DFT results

Formula & Space group & Functional & Calculated minimum direct band gap [eV] \\
\hline
Cs2CdU3S8 & R3m & HSE06 & 2.16 \\